First-principles data

* penetration of atomic hydrogen into the silicon-terminated (112) surface of tetragonal-phase MoSi₂, the most weakly bound atom of an adsorbed layer of 9.7 H atoms/nm² (8 per cell), with the others left on the surface, from its most stable site on the surface to that up to 2.15 Å deep, no tunneling: RPBE + harmonic transition-state theory on rescaled rev-vdW-DF2 geometries and vibrations (remark: not checked against measurements) log10 of the rate constant in s⁻¹ (200 °C) -2.7, log10 of the rate constant in s⁻¹ (300 °C) 0.1, log10 of the rate constant in s⁻¹ (400 °C) 2.0
* C diffusion in Ir toward the stepped (211) surface, 1.4 C atoms/nm², from the most stable subsurface site within 2.15 Å of the surface to the most stable surface site: r2SCAN+rVV10 + harmonic transition-state theory on rescaled rev-vdW-DF2 geometries and vibrations log10 of the rate constant in s⁻¹ (200 °C) 12.5, log10 of the rate constant in s⁻¹ (300 °C) 12.6, log10 of the rate constant in s⁻¹ (400 °C) 12.6
* a-Si:H with 10 at.% H (H₁₂Si₁₀₈ model), reaction Si-H + H2 → Si-H + H2 of one molecule with one Si-H bond, at one 1.5 Å bond picked for a low product, with the attacked Si bonded to 1 H and 3 Si, and the leaving H to 1 Si: transition-state theory on r2SCAN+rVV10 (remark: not checked against measurements; a learned potential made the glass; other bonds change too; may be several orders of magnitude too high; no tunnelling or back reaction) log10 of the rate constant in s⁻¹ (once the molecule is beside the bond, 25 °C) -32.5
* inward migration of atomic nitrogen at the (110) surface of molybdenum, θ_N = 1.8 atoms/nm², lowest surface minimum → lowest subsurface minimum ≤ 2.15 Å deep: rev-vdW-DF2 + harmonic transition-state theory log10 of the rate constant in s⁻¹ (200 °C) -8.2, log10 of the rate constant in s⁻¹ (300 °C) -4.5, log10 of the rate constant in s⁻¹ (400 °C) -1.9
* inward migration of atomic hydrogen at the (100) surface of copper, from the most stable adsorbed state of H to its most stable absorbed state at depth ≤ 2.15 Å, at 1.7 atoms/nm², tunneling ignored: rev-vdW-DF2 + harmonic transition-state theory log10 of the rate constant in s⁻¹ (200 °C) 1.5, log10 of the rate constant in s⁻¹ (300 °C) 3.4, log10 of the rate constant in s⁻¹ (400 °C) 4.8
* the gas-phase reaction Al(CH3CH(CH2)CH3)2Br → AlH(CH3CH(CH2)CH3)Br + CH3C(CH2)CH3: transition-state theory on CCSD(T)//PBE0-D3(BJ) with Lindemann falloff (remark: the same calculation in ωB97M-V missed its lab check on main-group rates) log10 of the rate constant in s⁻¹ (300 °C, in 100 Pa of N2) 2.1
* outward diffusion of H at the Rh(100) surface, 1.7 H atoms/nm², from its most stable site 2.15 to 4.3 Å deep to that up to 2.15 Å deep, no tunneling: r2SCAN+rVV10 + harmonic transition-state theory on rescaled rev-vdW-DF2 geometries and vibrations log10 of the rate constant in s⁻¹ (200 °C) 7.0, log10 of the rate constant in s⁻¹ (300 °C) 8.0, log10 of the rate constant in s⁻¹ (400 °C) 8.7
* inward diffusion of Cl at the Si-terminated NiSi2(111) surface, 2.0 Cl atoms/nm², from its most stable site up to 2.58 Å deep to that 2.58 to 5.16 Å deep: rev-vdW-DF2 + harmonic transition-state theory (remark: not checked against measurements; a host atom moved far off its site; metastable, as a structure with a displaced host atom lies over 1 eV lower; a whole plane shifted sideways, so it may depend on the slab's size) log10 of the rate constant in s⁻¹ (200 °C) 2.0, log10 of the rate constant in s⁻¹ (300 °C) 3.9, log10 of the rate constant in s⁻¹ (400 °C) 5.2
* H diffusion into the stepped Ru(101̄5) surface, from the most stable adsorbed state of H to its most stable absorbed state at depth ≤ 2.15 Å, at 1.0 atoms/nm², tunneling ignored: BEEF-vdW + harmonic transition-state theory on rescaled rev-vdW-DF2 geometries and vibrations log10 of the rate constant in s⁻¹ (200 °C) -0.8, log10 of the rate constant in s⁻¹ (300 °C) 1.6, log10 of the rate constant in s⁻¹ (400 °C) 3.3
* outward S diffusion step at the Al₃Sc(111) surface terminated by Al and Sc, 1.1 S atoms/nm², from the lowest-energy site at a depth of 2.15–4.3 Å to the lowest-energy site within 2.15 Å below the surface: RPBE + harmonic transition-state theory on rescaled rev-vdW-DF2 geometries and vibrations (remark: not checked against measurements; metastable, as a structure with a displaced host atom lies over 1 eV lower; the saddle leads to a state with a displaced host atom) log10 of the rate constant in s⁻¹ (200 °C) 10.4, log10 of the rate constant in s⁻¹ (300 °C) 10.8, log10 of the rate constant in s⁻¹ (400 °C) 11.1